Computed values

Within PBE0-D3(BJ) on r²SCAN+rVV10 geometries, the reaction Si-H + HBr → Si-Br + H2 of one molecule with one Si-H bond in silicon (amorphous, hydrogenated, 10 at.% H, cell formula H<sub>12</sub>Si<sub>108</sub>) (at one typical 1.5 Å bond, attacked Si bonded to 2 H and 2 Si, leaving H bonded to 1 Si) (remark: the same calculation in r2SCAN+rVV10 missed its lab check on reaction energies; a learned potential made the glass; some cells of the glass have a lower form; the molecule splits at another bond first) is found to have an energy change on reaction (starting from the free gas and the empty glass, by-product lost to the gas phase, negative if energetically favoured) of -0.42 eV.
A free-standing (010) nanofilm (thickness 4.96 nm) of orthorhombic Si<sub>2</sub>Ti (Cmcm) (36 atomic layers thick, Si surface and Ti subsurface layers on each side, 1.99 Å apart before relaxation) was studied in RPBE on rescaled r²SCAN geometries (remark: not checked against measurements), where its per-atom excess energy E<sub>exc</sub> vs. bulk (0 K, extra atoms vs. diamond Si) equals 0.057 eV/atom and its surface energy per nominal area at 0 K (excess atoms referenced to diamond-cubic Si) equals 1.56 J m⁻².
A defect pair of a C atom occupying an As lattice site and a Sn atom occupying an In lattice site in CuAu-I ordered As<sub>2</sub>GaIn (In and Ga in alternate (001) planes (the real alloy is mostly random), charge 0, atom: Ga with 1 C at 2.07 Å and 3 As at 2.53 to 2.55 Å, 2.1 Å from the defect) was studied in r²SCAN ΔSCF (remark: such values missed their lab check, which had only other elements; one k-point can split like atoms by about 0.3 eV), where its Ga 2p core-level shift relative to the perfect crystal equals -0.06 eV, its initial-state Ga 2p binding-energy shift with respect to the pristine crystal equals -0.11 eV and its core-hole screening component of the gallium 2p XPS chemical shift vs. the defect-free crystal equals 0.05 eV.
Within RPBE, Mn_6 on clean NiAl(110) (without surface reaction) (remark: the same calculation in r2SCAN+rVV10 missed its lab check; the program warned about an electronic state; its magnetic state differs between methods) is found to have an E(heaped or upright) − E(flat-lying) of 0.10 eV.
the reaction Co(acac)2(g) + 6 HCOOH(g) → Co(s) + 16 CO(g) + 13 H2(g) (acac: acetylacetonate) was studied in ωB97M(2) with measured sublimation enthalpies (remark: the same calculation in ωB97M-V missed its lab check), where its change in enthalpy on reaction, ΔH, at 298 K equals 13.42 eV.
An N atom (in C4H12N2Sn; bonded to 2 C and Sn; accepting an H bond from O) of the adsorbed product of the step O-H* + O-Sn(NMe2)3* → (O)2Sn(NMe2)2* + HNMe2 (earlier: Sn(NMe2)4 binds at O-H and loses NMe2 as HNMe2) on hydroxylated rutile-phase SnO<sub>2</sub>(110) with 4.7 on-top OH and 4.7 bridging OH per square nanometre (adsorption density 0.78 nm⁻²) was studied in HSE06 ΔSCF on r²SCAN+rVV10 geometries (remark: not checked against measurements; the product may have lower forms), where its XPS chemical shift of N 1s relative to nitrogen bonded to 2 C and Sn in gaseous tetrakis(dimethylamino)tin equals 0.88 eV.
A W atom (bonded to 6 F, and to 2 O of the surface) of intact adsorbed WF6 on hydroxylated (-111) surface of monoclinic ZrO<sub>2</sub> with 4.5 bridging OH groups per nm² (adsorption density 0.75 nm⁻²) was studied in r²SCAN+rVV10 (remark: a bond of the surface opens), where its minimum bond distance r<sub>min</sub>(W–F) equals 1.85 Å, its W-F bond length (max) equals 2.13 Å, its distance from W to the nearest surface O atom equals 1.96 Å, its distance from W to the farthest surface O atom bonded to it equals 2.03 Å and its height above the topmost non-hydrogen atom of the adsorbate-free surface equals 1.1 Å.
The reaction SnH4(g) → SnH3* + H* (dissociative adsorption) at the two atoms of one dimer (bare Si and bare Si) on clean Si(001)-2x1 (lateral cell area of 2.36 nm²) was studied in RPBE//r²SCAN+rVV10 (remark: r2SCAN+rVV10 missed its lab check on barriers; a barrierless path may exist), where its E<sub>a</sub> (relative to the adsorbed state) equals -0.10 eV and its E<sub>a</sub>,overall (largest energy increase from any state to a later one) equals 0.00 eV.
Within BEEF-vdW on rev-vdW-DF2 geometries, an ordered monolayer of the carboxylic acid C12H25NO2 (R-COOH → RCOO* + H*, R = 11-aminoundecyl, H* on a surface anion) on bare Cu<sub>2</sub>O(111) surface (grafting density 3.23 molecules/nm², 1 per simulation cell) (remark: this kind of calculation missed its lab check; such changes were mostly too negative; a non-stoichiometric surface may be more stable; protons moved, so the layer isn't quite the equation's product; includes a rearrangement of the surface) is found to have a work function shift ΔΦ on coating (vacuum-level step, excluding band bending) of -2.05 eV.
Within optB88-vdW//rev-vdW-DF2, F-precovered Ru(0001) (11.8 F per nm²) with adsorbed CHOH (lateral cell area: 1.02 nm²) (remark: the same calculation in rev-vdW-DF2 missed its lab check on clean surfaces) is found to have a ΔE<sub>f</sub> (vs. CH<sub>4</sub>(g), H<sub>2</sub>O(g), H<sub>2</sub>(g)) of 1.34 eV.
Si on C's site next to interstitial F in 4H-SiC (P63mc) (4H polytype, charge +3, on the C site with 4 Si at 1.89 Å, atom: Si with 1 F at 1.72 Å, 1 C at 1.97 Å and 3 Si at 2.17 to 2.56 Å, part of the defect) was studied in r²SCAN, where its ground-state q<sub>Bader</sub>(Si) equals 0.39 e.
A Zn atom (bonded to 4 O at 1.91 to 2.08 Å) in a-In–Ga–Zn–O with cation ratio In:Ga:Zn = 1:1:4 (defect-free, melt-quenched sample 5) was studied in LAK on r²SCAN geometries (remark: such values missed their lab check; a learned potential made the glass), where its C_Q (e²qQ/h) of ⁶⁷Zn equals 24.3 MHz.
Within r²SCAN+rVV10, the reaction Si-O + H2 → Si-H + H-O of one molecule with one Si-O bond in Zn<sub>2</sub>SiO<sub>4</sub> glass (post-reaction, one 1.68 Å Si–O bond taken as typical, attacked Si bonded to 4 O, leaving O to 1 Si and 3 Zn angled at 87°, 108°, 108° from the bond) (remark: a learned potential made the glass; other bonds change too; reducing the cations instead may be far more favourable) is found to have a Bader charge on the attacked Si atom of 3.12 e, a partial charge (Bader) on the leaving O of -1.26 e, a Bader charge of the molecule's attacking hydrogen of -0.67 e and a q<sub>Bader</sub>(transferred H) of 0.62 e.
Within HSE, a defect pair of a W atom occupying an In lattice site and a vacant Ga site in monoclinic GaInO<sub>4</sub>Zn (P2/m) (Ga and Zn ordered in rows, charge -1, spin 1/2, on the In site with 6 O at a mean 2.19 Å, about C1 symmetry, nucleus: Ga with 5 O at 1.79 to 2.14 Å, 3.62 Å from the atom with the most spin) (remark: sensitive to the k-mesh; the sign means little, as η is near 1) is found to have a nuclear quadrupole coupling constant (NQCC) of gallium-69 of -41.1 MHz and a η of 0.91.
threefold-coordinated C with one dangling bond and three C neighbours, near the SiO<sub>2</sub>/diamond(111) interface (0.9 Å into the diamond from interface 1) was studied in HISS (remark: one site in one model; the same calculation in HSE06 failed its lab check on Si and SiC), where its effective correlation energy U for defect charge q = 0 equals 3.61 eV.
the transition state of the gas-phase protolysis Mo((CH3)3CN)2(N(CH3)2)2 + H2O2 → Mo((CH3)3CN)2(N(CH3)2)(OOH) + HN(CH3)2 (singlet path) was studied in ωB97X-D3(BJ), where its incipient H–N bond distance equals 1.34 Å and its BO_Mayer(H–N) of the forming bond equals 0.36.
Pca2₁ ZrO<sub>2</sub> with 6.25% Ce on the cation sites ((001) thin film, +3% epitaxial strain, one Zr<sub>30</sub>Ce<sub>2</sub>O<sub>64</sub> SQS supercell, lowest unconstrained path found for ferroelectric switching of 32 f.u.) was studied in r²SCAN (remark: not checked against measurements; the path passes a structure below both polar states; its saddle is one of uniform reversal), where its ΔE<sub>sw</sub> (switching barrier) equals 1.8 meV per formula unit.
Within HSE06 ΔSCF, a Ge atom (bonded to 3 Si at 2.40 to 2.69 Å and 1 Ge at 2.45 Å; 3.5 Å from the defect's centre; 4.7 Å into the Si0.5Ge0.5 from the interface) at a Ge vacancy (charge -2; 2.1 Å into the Si0.5Ge0.5 from the interface) in a stack of fully strained Si<sub>0.5</sub>Ge<sub>0.5</sub> epilayer on (001)-oriented silicon (remark: atoms' shifts narrowly missed their lab check; one small model of the interface) is found to have an E<sub>B</sub>(Ge 2p, with defect) − E<sub>B</sub>(Ge 2p, same atom without defect) of -0.88 eV.
a shorted capacitor of polar (Pca21) ZrO2 (001) between N-ended MoN(0001) electrodes (8 cation planes thick, NiAs-type MoN strained to fit the film, abrupt single-domain model, polarization counted from cubic fluorite) was studied in self-consistent HSE06 on r²SCAN+rVV10 geometries (remark: the same calculation in HSE06 missed its lab check; the electrode is strained by up to 7.6%; an electrode reconstructed; a hybrid is unreliable in the metal), where its hole barrier Φ<sub>h</sub> at the interface with positive bound polarization charge equals 1.53 eV.
an O dangling bond (backed by three Hf) with Cl in place of the O near the interface of amorphous HfO2 on monolayer WS2 (depth in a-HfO<sub>2</sub> = 1.5 Å, relative to interface 2) was studied in HISS (remark: one site in one model; not checked against measurements), where its passivation reaction energy (negative if exothermic) exchanging atoms with Cl2 molecules and O2 molecules (Fermi level at mid-gap of monolayer WS2) equals 0.20 eV.
Within r²SCAN+rVV10, the reaction N-SiH3* + N2H4 → N-SiH2(NHNH2)* + H2 (co-reactant's ligand exchange; following N-H* + SiH3(NiPr2) → N-SiH3* + HNiPr2; the grafted Si is bonded to one NH of the surface) on β-Si3N4(0001) with 6.0 NH2 and 6.0 NH per nm² (1.50 nm² cell) (remark: the saddle covers only a later part of the step; charges from the smooth valence density) is found to have a QTAIM charge on the reacting Si atom at the transition state of 2.85 e.
An ordered monolayer of the amine C10H6F17N (R-NH2 → RNH2*, R = 1H,1H,2H,2H-perfluorodecyl) on unmodified rhenium (0001) (grafting density 2.54 molecules/nm², 1 per simulation cell) was studied in r²SCAN+rVV10 on rev-vdW-DF2 geometries (remark: this kind of calculation missed its lab check; such changes were mostly too negative), where its coating-induced work function change equals -1.39 eV.
Within HISS, an As atom occupying an Al lattice site in alpha-Al<sub>2</sub>O<sub>3</sub> (total magnetic moment 1 μB for q = -3 and 0 μB for q = -4, metastable configuration at q = -3) (remark: one charge is never the lowest (negative U); an unsure charge correction; this method missed its lab check) is found to have an ε(3-/4-) − E<sub>v</sub> of 7.28 eV and an E<sub>c</sub> − ε(3-/4-) of 2.17 eV.
CaTiO<sub>3</sub> (perovskite, 8 f.u. cell, 4 Na in place of Ca, 4 Ta in place of Ti) (one SQS supercell relaxed to zero stress, P1 symmetry, a<sub>pc</sub> ≤ b<sub>pc</sub> ≤ c<sub>pc</sub>, monodomain, fixed-strain response at T = 0 K) was studied in GGA-PBEsol (remark: the same calculation in r2SCAN+rVV10 missed its lab check; the perovskite cell's tilts and polarity may come from its cation order; the cell is polar, so this may be a frozen ferroelectric's response; r2SCAN+rVV10 overestimates undoped CaTiO3's permittivity), where its effective dielectric constant along the a axis over a ±1 MV/cm field range equals 117, its P(1 MV/cm) − P(0) along a in the stiffer sense equals 9.81 μC/cm², its ESD at 1 MV/cm along a (stiffer bias polarity) equals 4.28 J/cm³, its P(1 MV/cm) − P(0) along a in the softer sense equals 10.73 μC/cm² and its volumetric energy density on charging to 1 MV cm⁻¹ in the dielectrically softer sense along a equals 4.77 J/cm³.
Within r²SCAN + T-matrix and Boltzmann transport, an interstitial H atom in sphalerite SeZn (+1 charge state, 1 × 10²⁰ defects per cm³, at 300 K within the relaxation time approximation, excluding scattering by free carriers) (remark: this method missed its lab check on dopants that give free carriers; the defect's scattering is probably a little low; rough, as an atom is too loosely held to be harmonic) is found to have a vibrational frequency below which modes carry 50% of the phonon heat flux of 1.5 THz and a phonon mean free path Λ corresponding to a normalized cumulative thermal conductivity of 50% of 60 nm.
Within HSE, an Au atom occupying a Ti lattice site in tetragonal O<sub>3</sub>SrTi (I4/mcm) (charge -2, spin 1/2, about C1 symmetry, nucleus: Ti with 6 O at 1.81 to 2.03 Å, 3.92 Å from the atom with the most spin) (remark: this charge is never the stable one; some of the distortion may be the host's own) is found to have a site spin magnetisation (Voronoi-cell integration) of 0.024 electrons, a s-orbital spin population in the atom's PAW sphere of 0.002 electrons, an atomic p spin population ρ<sub>p</sub> (PAW sphere) of 0.003 electrons and a d-projected spin magnetization within the atom's PAW sphere of 0.025 electrons.
interstitial carbon near the 4H-SiC(1-100)/SiO<sub>2</sub> interface (0.6 Å into the amorphous SiO2 from interface 2, bonded to 1 C + 1 O at charge +2, bonded to 1 C + 2 Si at charge -2, Fermi level at the VBM of 4H-SiC, against graphite) was studied in r²SCAN (remark: one site in one model; not checked against measurements), where its ΔH<sub>f</sub> (q = +2) equals 1.40 eV, its ΔH<sub>f</sub> (q = +1) equals 1.40 eV, its ΔH<sub>f</sub> (q = 0) equals 2.63 eV and its ΔH<sub>f</sub> (q = -1) equals 5.10 eV.
Within r²SCAN molecular dynamics, the recoil ejection of GeCl from the surface of Si<sub>0.5</sub>Ge<sub>0.5</sub>(100)-(2×1) with one H per dimer atom and 4.9 Cl per nm² substituted for H (kick along the outward normal to the group GeCl as a whole, which has 2 Ge-Si and 1 Ge-Ge bonds to the surface and whose Ge lies 2.10 Å below the highest atom, 1.22 nm² cell at 0 K, one trajectory after a recoil of 7.221 eV) is found to have a normal translational energy of GeCl at t = 185.59 fs of 0.48 eV.
Within r²SCAN+rVV10, a shorted capacitor of wurtzite Al0.67Sc0.33N (0001) on Ti-ended TiN(111) and under W(110) (8 cation planes thick, ordered alloy with zigzag chains of the rarer cation, rock-salt TiN and bcc W strained to fit the film, abrupt single-domain model, polarized toward the top interface, at the interface that the polarization points away from) (remark: not checked against measurements; the bottom electrode is strained by up to 5.6%) is found to have a number of contacts from film N to electrode Ti, normalized by interface area of 25.3 per nm², a min. contact length (film N to electrode Ti) of 2.22 Å, an average N(film)–Ti(electrode) bond length of 2.30 Å, a number of contacts from film Al to electrode Ti, normalized by interface area of 14.5 per nm², a min. contact length (film Al to electrode Ti) of 2.63 Å and an average Al(film)–Ti(electrode) bond length of 2.87 Å.
Y/W co-substituted Pca2₁ Hf<sub>0.5</sub>Zr<sub>0.5</sub>O<sub>2</sub> (Y on 6.25% of cation sites, W on 3.12% of cation sites) (0 GPa, one Zr<sub>15</sub>Hf<sub>14</sub>Y<sub>2</sub>WO<sub>64</sub> quasirandom supercell, spatially uniform +P to −P switching, cross-plane oxygen motion through Pbcm) was studied in DFT-LDA (remark: not checked against measurements), where its ΔE<sub>sw</sub> (switching barrier) equals 146.5 meV per formula unit, its energy of the polarization-reversed state with respect to the starting state, for a fixed dopant arrangement equals 1.2 meV per formula unit and its spontaneous polarization P<sub>s</sub> (half the switched charge along c) equals 67.0 μC/cm².
Vacancy-mediated Ir diffusion in hexagonal Si<sub>3</sub>Ti<sub>5</sub> (P6<sub>3</sub>/mcm) (substitutional on the Ti site, paired with V_Ti) was studied in optB86b-vdW on r²SCAN geometries (remark: not checked against measurements), where its solute–vacancy binding energy (positive = attractive) equals 0.34 eV.
the reaction Rh(EtCp)(cod)* + O* → Rh(cyclo[CH2CH2CHCHCH2CHCHCH])(EtCp)* + OH* on Rh(111) precovered with 7.6 O per nm² (1.57 nm² cell, cod: 1,5-cyclooctadiene) was studied in r²SCAN+rVV10//rev-vdW-DF2 (remark: the same calculation in rev-vdW-DF2 missed its lab check on clean surfaces' barriers; the layer has a lower arrangement that the search missed; the layer rearranges into a higher form than its reference, and a lower one may exist; the search may have missed a lower arrangement of the layer; the slab's lower magnetic state isn't used; it binds differently on the clean surface; the clean surface's cell may differ in width), where its change in transition-state energy from the clean surface, with both energies relative to the gas equals 0.81 eV.